Computed values

crystal, symmetry, functional, volume [Å³ per atom]
ordered K0.5Na0.5BeF3, "C2/c, #15", DFT-r2SCAN, 12.2